DFT results

C12H6MnN2O4 (space group C2/c) / r2SCAN+rVV10 (remark: without LO-TO splitting) / highest-frequency Γ mode without LO–TO splitting: 3209 cm-1